Computed values

formula & symmetry & case & theory & remark & result & observed \\
\hline
AlAs (aluminum arsenide) & - & boron substitutional on arsenic & r²SCAN & - & Bader charge of the B atom in charge state 0 -2.48 e; Bader charge of the B atom in charge state -2 -3.02 e & - \\
BCl adsorbed on the Ni(111) surface & - & - & rev-vdW-DF2 & this method missed its lab check & formation energy (gas-phase references: BH$_{3}$, HCl, H$_{2}$) -2.45 eV & - \\
Gd,Ta-codoped polar orthorhombic ZrO$_{2}$ (Pca2₁) with 6.25% Gd and 6.25% Ta on the cation sites & - & zero pressure, single Zr$_{28}$Gd$_{2}$Ta$_{2}$O$_{64}$ SQS realization, uniform (no nucleation or domain walls) switching through the tetragonal phase & r2SCAN+rVV10 & - & mean anion–cation relative displacement 0.571 Å; anion effective charge Z$_{eff}$ averaged over its displacement -1.97 e & - \\
Ga$_{0.75}$Sc$_{0.25}$N with 12.5% cation-site Lu doping in the layered-hexagonal (h-BN-type) phase, layers held planar & - & fully relaxed Ga$_{30}$Sc$_{12}$Lu$_{6}$N$_{48}$ supercell, one special quasi-random structure & r2SCAN+rVV10 & - & V/N$_{cation}$ 24.19 Å^3; c-to-a ratio 1.319 & - \\
amorphous InGaZnO$_{4}$ quenched at 270 K/ps & - & Ga atom (bonded to 4 O; 3.03 Å from the defect) at an O vacancy holding one H (charge -1; as H on metal; the missing O was bonded to 2 In and 2 Zn; nearest metals Zn at 1.7 Å, Zn at 1.9 Å, In at 2.7 Å, In at 2.7 Å and Ga at 3.2 Å) & r²SCAN & such values missed their lab check; a learned potential made the glass; metals trap two of the electrons, and in HSE06 such forms are almost never as stable as charge +1; includes a lasting rearrangement of the glass & ⁷¹Ga QCC (C_Q) 14.5 MHz; electric field gradient asymmetry parameter 0.84 & - \\
gaseous Se(OH)(OEt) & - & name: ethoxo(hydroxo)selenium & binary-encounter-Bethe (BEB) theory on Hartree-Fock orbitals with an ωB97M-V threshold & not checked against measurements & maximum total electron-impact ionization cross section 12.1 Å²; incident electron energy at maximum ionization cross section 80 eV & - \\
two-atom system of uncharged Ge and Xe in free space & - & b = 0 trajectory on the lowest electronic state found, as a function of relative translational energy & scalar-relativistic r2SCAN & not checked against measurements & closest-approach distance at 1 eV 2.334 Å; closest-approach distance at 3 eV 2.100 Å; closest-approach distance at 10 eV 1.798 Å; closest-approach distance at 30 eV 1.502 Å; closest-approach distance at 100 eV 1.174 Å; closest-approach distance at 300 eV 0.910 Å & - \\
non-crystalline SiO$_{2}$ with 1 mol of OH per 6 mol of Si (simulation cell Si$_{36}$O$_{75}$H$_{6}$) & - & one triplet O2 molecule, bottleneck of the migration path in one cell (ring of 10 Si, 10 O), centred 2.28 Å from the nearest unperturbed host atom, with a shortest contact of 2.58 Å between O and O & r2SCAN+rVV10 & the glass is a bond-switching model; the search can miss sites where the gas takes an electron or reacts & hopping distance for the barrier crossing 2.6 Å; maximum net displacement of a glass atom in the jump over the barrier 0.7 Å; diffusion barrier of that individual hop from its less stable site, with coarser settings 0.10 eV; diffusion barrier of that individual hop from its more stable site, with coarser settings 0.22 eV & - \\
2-atom iridium nucleus on the clean α-Al$_{2}$O$_{3}$(0001) surface & - & before reaction with the surface & PBEsol & the same calculation in r2SCAN+rVV10 missed its lab check; the heaped form may be barely stable, or a saddle; the flat form isn't level & energy of the heaped or upright form less the flat-lying form 0.73 eV & - \\
bare Mo(110) & - & ordered monolayer of the amine C12H27N (R-NH2 → RNH2*, R = dodecyl), 3.58 molecules per nm², 1 per cell & r2SCAN+rVV10 on rev-vdW-DF2 geometries & not checked against measurements & per-molecule reaction energy ΔE$_{r}$ (from the uncoated surface and gaseous reactant, ΔE$_{r}$ < 0 favorable) -2.17 eV; Φ$_{bare}$ 4.76 eV & - \\
gas-phase reaction SnI4 + NH3 → SnI3(NH2) + HI & - & - & ωB97M-V & not checked against measurements; the saddle lies below the separated products; the barrier from the reactants' complex may be much higher & one-step barrier height in enthalpy at 298 K with respect to the free reactants 85.1 kJ/mol; ΔG‡ (298 K, 1 bar), one step, relative to separated reactants 124 kJ/mol; ΔG‡ (500 K, 1 bar), one step, relative to separated reactants 151 kJ/mol; ΔG‡ (700 K, 1 bar), one step, relative to separated reactants 178 kJ/mol; single-step activation entropy from isolated reactants at T = 298 K, p = 1 bar -129 J/(mol K) & - \\
reaction Ti(Cp)* → Ti* + (Cp)* on Si-terminated TiSi(210) (axes b < c < a) & - & - & RPBE//rev-vdW-DF2 & DFT didn't follow the whole path & activation barrier relative to the adsorbed reactant 2.04 eV & - \\
bcc Mo(110) metal-to-metal contact with an interfacial layer of melt-quenched TaN, ca. 15 Å thick & - & lowest-energy structure of 3 small-cell samples, stack written from bottom to top, close-packed directions parallel & RPBE & the same calculation in r2SCAN missed its lab check; a learned potential made the glass & unrelaxed work of separation at the weakest rigid cut 3.99 J m-2; relaxed work of separation at the weakest unrelaxed cut 2.38 J m-2; rigid W$_{sep}$ of the interface between lower Mo and TaN 4.43 J m-2; unrelaxed separation work between the TaN and the overlying Mo 5.09 J m-2 & - \\
amorphous Si$_{3}$N$_{4}$ film surface with NH$_{2}$ and NH site densities of 4.3 and 4.3 nm⁻², respectively & - & reaction N-H* + HfCp(NMe2)3 → N-Hf(C5H5)(NMe2)2* + HNMe2 (HfCp(NMe2)3 = (cyclopentadienyl)tris(dimethylamido)hafnium) at a full inhibitor layer of 2,2,6,6-tetramethyl-3,5-heptanedione (enol) (bound by Hthd + NH2* → C11H19O2* + NH3; 1.7 per nm²), less one molecule per cell,, supercell area 1.16 nm², p$_{gas}$ = 10 Pa & transition-state theory on rev-vdW-DF2//r2SCAN+rVV10 & not checked against measurements; its edge-sharing tetrahedra may be unusually reactive; one patch of a glass that a learned potential made; the reference layer relaxed to a lower form; the slab has a lower form; with estimated vibrations & log10 of the net rate per site in s⁻¹ at 150 °C, ignoring competing reactions -8.4; log10 of the net rate per site in s⁻¹ at 250 °C, ignoring competing reactions -7.8; log10 of the net rate per site in s⁻¹ at 350 °C, ignoring competing reactions -7.3 & - \\
Cu & Fm-3m & (112) surface, unreconstructed, vicinal to (111) & r2SCAN+rVV10 on rescaled PBEsol geometries & not checked against measurements & surface energy per unit area 2.1 J m-2 & Cu (Fm-3m): mean surface energy = 1.67 J/m² \\
clean (10$\bar{1}$0) surface of GaN & - & surface Ga atom (bonded to 3 N, and to Cl of the adsorbate; 0.1 Å below the adsorbate-free surface's top heavy atom; one of 3 alike) beside the adsorbed product of the step HfCl4 → HfCl3* + Cl*, surface coverage 1.01 nm⁻² & HSE06 ΔSCF on r2SCAN+rVV10 geometries & its lab check passed, but had no case like this; its calibration, in a metal, may not carry over; the product may have lower forms & Ga 2p3/2 BE (vs. E$_{vac}$ of the adsorbate-free surface, one-point calibration to experiment) 1121.94 eV & - \\
gaseous [W(OH)5]2 & - & - & ωB97M-V//PBE0-D3(BJ) & a ground state's spin is unsure & broken-symmetry (BS) singlet energy referenced to the triplet 0.1 kJ/mol & - \\
polar orthorhombic (Pca21) Hf0.5Zr0.5O2 with Y on 3.12% of the cation sites, Gd on 3.12% of the cation sites and compensating vacancies on 1.56% of the O sites & - & stress-free, one quasi-random Hf15Zr15YGdO63 cell, single domain, axis 1 the long one and 3 along the polarization as counted from fluorite & r2SCAN+rVV10 & not checked against measurements & elastic tensor component C$_{11}$ 374 GPa; elastic tensor component C$_{22}$ 381 GPa; elastic tensor component C$_{33}$ 375 GPa; elastic tensor component C$_{23}$ 125 GPa; elastic tensor component C$_{13}$ 115 GPa; elastic tensor component C$_{12}$ 148 GPa & - \\
ZrPdSb (zirconium palladium antimonide) & Pnma & r2SCAN cell and atomic positions, with c > a > b & LAK & - & Sharvin conductance per unit area through the (111) plane 0.259 ×10¹⁵ S/m² & - \\
amorphous indium gallium zinc oxide with an atomic ratio of In:Ga:Zn = 3:2:1 & - & O atom (neighbours Ga at 1.84 Å (which has 3 O), In at 2.05 Å (6 O), In at 2.28 Å (6 O); 3.01 Å from the defect) at an O vacancy (charge +1; the missing O was bonded to 2 In, 1 Ga and 1 Zn; nearest metals Ga at 2.0 Å, Zn at 2.5 Å, In at 2.7 Å, In at 3.1 Å and In at 3.6 Å) & HSE06 on r2SCAN geometries & a learned potential made the glass; it may ionize in a larger cell; this form is never the stable one in HSE06 & spin-up minus spin-down s-electron count in the atomic PAW sphere 0.007 electrons; n$_{p}$↑ − n$_{p}$↓ within the atomic PAW sphere 0.035 electrons & - \\
the gas-phase dissociation CuCp(NMe3)⁺ → CuCp + NMe3⁺ & - & - & ωB97M-V//ωB97X-D3(BJ) & not checked against measurements & dissociation energy D_0 2.56 eV & - \\
4H-SiC & P6$_{3}$mc & hydrogen at an interstitial site adjacent to a vanadium substitutional on silicon, 4H polytype, charge state +2, C_3v symmetry & PBEsol at r2SCAN's lattice & further local modes may be missing & H-C bond distance at the defect site 1.104 Å & - \\
Ta$_{2}$N (tantalum nitride) & P$\bar{3}$1m & O$_{i}$ migration, rate-limiting transition state for 3D diffusion, O with 4 Ta and 3 N neighbors & r²SCAN & rough, from a coarse k-mesh & V$_{rel}$ 8.2 Å^3 & - \\
InP (indium phosphide) & - & silicon substitutional on phosphorus, q = -1 & HSE06 & - & Si self-force constant (same in all directions) 12.0 eV/Å² & - \\
wurtzite AlN doped with 8.33% In on the cation sites, with the dopants aligned in continuous columns along the c axis & - & no external stress, supercell composition Al$_{44}$In$_{4}$N$_{48}$ & r²SCAN & the same calculation in r2SCAN+rVV10 missed its lab check & ordinary component of the high-frequency dielectric tensor, E ⊥ c 4.37; ε$_{∞}$,∥ 4.57 & - \\
gas-phase dissociative electron attachment e⁻ + nPrOH → CH3CH2CHOH + H⁻ & - & parent molecule: 1-propanol & CCSD(T)//ωB97X-D3(BJ) & not checked against measurements & 0 K thermochemical threshold energy 3.32 eV & - \\
(111) surface of diamond covered with hydrogen except at the reaction site & - & reaction C2H2(g) → C2H2* (addition to dangling bonds; one C atom bonds to each site) at two neighbouring top atoms (bare C and bare C), lateral cell area of 0.88 nm² & transition-state theory on ωB97M-V//r2SCAN+rVV10 & r2SCAN+rVV10 missed its lab check on barriers; a spin crossing wasn't calculated; a structure isn't fully relaxed; its electronic state is in doubt & lg(r/s⁻¹) per free surface site, gas → TS, 1 Torr, 700 °C 3.8; lg(r/s⁻¹) per free surface site, gas → TS, 1 Torr, 900 °C 3.8; lg(r/s⁻¹) per free surface site, gas → TS, 1 Torr, 1100 °C 3.9 & - \\
anatase TiO$_{2}$ & I4$_{1}$/amd & - & PBEsol & the same calculation in r2SCAN+rVV10 missed its lab check & total (electronic + ionic) dielectric constant (at 0 K) 52 & - \\
SiO$_{2}$ (amorphous, dried, strained exposed Si, 1.4 free OH/nm²) & - & reaction [C6H5N]H* + HfCl4 → [C6H5N]HfCl3* + HCl at a full inhibitor layer of aniline (bound by aniline → C6H6N* + H*; 1.4 per nm²), less one molecule per cell,, slab cell with a surface area of 1.45 nm² & rev-vdW-DF2//r2SCAN+rVV10 & not checked against measurements; an unconfirmed saddle; one patch of a glass that a learned potential made; the slab has a lower form & apparent activation energy relative to the separated reactants 0.51 eV; transition-state energy relative to the adsorbed state 1.73 eV & - \\
a free-standing (-111) film of 5 cation layers cut from monoclinic (P21/c) HfO2 & - & with 4 × (O replaced by 2 F) on each face per 44 Å² cell & r2SCAN+rVV10 & not checked against measurements & mean bond length of F bound to 3 cations (inside the film) 2.29 Å; mean Bader charge of F bound to 3 cations (inside the film) -0.79 e & - \\
two-atom system of uncharged K and Ir in free space & - & lowest-lying state found, measured from the free-atom dissociation limit & scalar-relativistic ωB97M-V & not checked against measurements; lacks spin-orbit coupling, which matters here & interaction energy ΔE$_{int}$ at 1.6 Å 7.568 eV; interaction energy ΔE$_{int}$ at 1.8 Å 2.374 eV; interaction energy ΔE$_{int}$ at 2 Å 0.390 eV; interaction energy ΔE$_{int}$ at 2.2 Å -0.707 eV & - \\
gas-phase elimination of atomic fluorine from TiF$_{2}$(NH$_{3}$)⁺ yielding TiF(NH$_{3}$)⁺ & - & - & ωB97M-V//ωB97X-D3(BJ) & not checked against measurements & dissociation energy D_0 5.90 eV & - \\